Simulation summary

* H₂(ads) → 2 H(ads) on Mo(110) with 10.7 preadsorbed H atoms per nm², 1.12 nm² cell: harmonic transition-state theory on RPBE//rev-vdW-DF2 (remark: it may split as it lands) decadic logarithm of the forward rate coefficient in s⁻¹ at 200 °C 13.0, decadic logarithm of the forward rate coefficient in s⁻¹ at 300 °C 13.0, decadic logarithm of the forward rate coefficient in s⁻¹ at 400 °C 13.0
* gas-phase electron-impact dissociative ionization SiHBr₃ + e⁻ → H⁺ + SiBr₃ + 2e⁻: r2SCAN-D4//ωB97X-D3(BJ) (remark: not checked against measurements) Eth (thermochemical, 0 K) 17.12 eV
* CHCNH₂* on Co(0001): r2SCAN+rVV10//rev-vdW-DF2 (remark: the same calculation in rev-vdW-DF2 missed its lab check) surface binding energy of the adsorbate, Eb (negative if bound) -3.29 eV, formation energy (gas-phase references: CH₄, NH₃, H₂) 2.30 eV
* Si(100)-(2×1), with one H on each dimer atom, Al atom (in AlCl2; bonded to 2 Cl, and to Si of the surface) of the adsorbed product of the step Si-H* + AlCl3 → Si-AlCl2* + HCl, coverage 0.85 per nm²: r2SCAN ΔSCF on r2SCAN+rVV10 geometries (remark: its lab check passed, but had no case like this; its calibration, in a metal, may not carry over; the product may have lower forms) EB(Al 2p3/2) (adsorbate-free surface E_vac = 0, calibrated to one experimental line) 79.38 eV
* pristine Cu(111), As atom (bonded to 3 Cl, and to Cu of the surface) of intact adsorbed AsCl3, coverage 1.14 per nm²: PBEsol ΔSCF on r2SCAN+rVV10 geometries (remark: its lab check passed, but had no case like this; its calibration, in a metal, may not carry over; at best metastable, as a reacted form is lower) binding energy Eb of the arsenic 3d5/2 level with respect to the Fermi energy after calibration to one experimental line 43.02 eV
* amorphous InGaZnO_x (In/Ga/Zn molar ratio 1/3/6), Zn atom (bonded to 4 O; 3.12 Å from the defect) at an O vacancy (charge +2; the missing O was bonded to 1 Ga and 3 Zn; nearest metals Zn at 1.9 Å, Zn at 2.4 Å, Ga at 2.8 Å, Zn at 3.0 Å and Zn at 3.1 Å): HSE06 on r2SCAN geometries (remark: such values missed their lab check; a learned potential made the glass) nuclear quadrupole coupling constant C_Q of ⁶⁷Zn 25.3 MHz
* clean NiAl(110), surface Al atom (bonded to 6 Ni and 4 Al, and to Zn of the adsorbate; level with the adsorbate-free surface's top heavy atom) beside reacted ZnMe2 (split into CH3Zn (on Al and Ni) and CH3 (on Al and Ni)), coverage 1.08 per nm²: r2SCAN on r2SCAN+rVV10 geometries (remark: other products may be lower) ground-state q_Bader(Al) 1.53 e, final-state partial charge on Al from Bader analysis, including the charge of the core hole -0.14 e
* a-InGaZnO₄ cooled at a rate of 270 × 10¹² K/s, O atom (bonded to 2 In, 1 Ga and 1 Zn; 3.52 Å from the defect) at an O vacancy (charge 0; the missing O was bonded to 2 In, 1 Ga and 1 Zn; nearest metals Zn at 1.8 Å, In at 1.9 Å, In at 2.7 Å, Ga at 3.3 Å and Ga at 3.5 Å): HSE06 on r2SCAN geometries (remark: such values missed their lab check; a learned potential made the glass; includes a lasting rearrangement of the glass) ¹⁷O C_Q -3.56 MHz
* amorphous HfO2 with 6.7 OH per nm², tricarbonyl(1,3-cyclohexadiene)ruthenium adsorbed, 1.19 nm² cell: r2SCAN+rVV10 (remark: one patch of a glass that a learned potential made) change in surface dipole moment per simulation cell upon adsorption (positive when its positive end faces outward) -0.28 e Å, ZPE correction to E_ads 0.02 eV, harmonic-limit adsorption entropy at 250 °C, 1 bar -191 J/(mol K)
* cyclo-C(CC)CCCCHCH adsorbed on Ru(10-11): rev-vdW-DF2 (remark: this method missed its lab check) formation energy w.r.t. CH₄(g) + H₂(g) 8.99 eV
* α-cristobalite SiO₂(101) at a single-silanol coverage of 4.9 groups/nm², etch step (*O)2ZrF2 + HF(g) + H2O(g) → (*O)ZrF3···*OH + H2O(g) (HF adding across the Zr-O back bond, with H2O as the proton's relay; once the site has reacted with 1 HF; Zr in place of the reacting Si atom; the site also has a dative bond to *OH), 1.63 nm² cell: RPBE//r2SCAN+rVV10 (remark: r2SCAN+rVV10 missed its lab check on barriers) transition-state energy relative to the separated reactants -0.72 eV
* substitutional N at the O site in a-InGaZnO with In:Ga:Zn = 1:1:2, at an O site originally bonded to Ga at 1.88 Å, Zn at 2.02 Å, Zn at 2.07 Å, Zn at 2.08 Å, Fermi level at the conduction band minimum, against ½N2 and ½O2: HSE06 (remark: a learned potential made the glass; not checked against measurements, and a related check on crystals missed; a single hole may be bound too weakly; one site in one model; may include the glass's own relaxation) charged-state formation energy (q = 0) 4.68 eV
* interstitial Sn in organosilicate glass (SiCOH) with CH₂ making up a quarter of the inter-silicon bridges, charge 0, mean over cells: DD-PBE0 on r2SCAN geometries (remark: not checked against measurements; the glass is a bond-switching model) barrier to diffuse 10 Å from its lowest-energy site 2.48 eV
* neutral Ga–O bond hydrolysis in Ga(OH)₂(H₂O)–OGa(OH)₂(H₂O) (Ga₂O₃ cluster model) in water, 3 further explicit waters, in pure water, hydrolysis: ωB97M-V/SMD//B3LYP-D4 (remark: this method missed its lab check; includes the metal's uptake of water; the metal may hold too few waters; forms with a further bridge, which can be much lower, were left out) electronic energy of the reactant complex relative to the isolated reactants -71.3 kJ mol⁻¹, ΔE‡ for Ga–O cleavage relative to separated reactants -45.1 kJ mol⁻¹, electronic energy of the product complex relative to the isolated reactants -61.2 kJ mol⁻¹
* amorphous In₂O₃ (a-In₂O₃), H atom (neighbours In at 1.88 Å (which has 4 O), In at 2.17 Å (5 O); nearest O at 2.81 and 2.81 Å) at an O vacancy holding one H (charge +1; as H on metal; the missing O was bonded to 4 In; nearest metals In at 2.2 Å, In at 2.2 Å, In at 2.4 Å, In at 2.6 Å and In at 3.6 Å): r²SCAN (remark: such values missed their lab check, which had only other elements; a learned potential made the glass; includes a lasting rearrangement of the glass) ²H quadrupole coupling C_Q (eQV_zz/h) 0.042 MHz, asymmetry parameter of the nuclear quadrupole interaction 0.37
* non-crystalline In-Ga oxide of metal composition In:Ga = 1:5, O atom (bonded to 2 In and 1 Ga; to 2 In and 2 Ga without the defect; 2.73 Å from the defect) at interstitial H (charge -1; as a hydroxyl; nearest metals Ga at 2.4 Å, Ga at 2.4 Å, In at 2.5 Å, In at 2.6 Å and Ga at 3.0 Å): r²SCAN (remark: not checked against measurements; a learned potential made the glass; metals trap two of the electrons, and in HSE06 such forms are almost never as stable as charge +1; without the cell's charged background, about 0.2 eV higher per unit of positive charge; with the core hole its sign may differ) initial-state O 1s core-level binding energy shift relative to the O average in the defect-free film -0.38 eV, O 1s BE shift (initial state only, same atom, defective minus pristine) 0.05 eV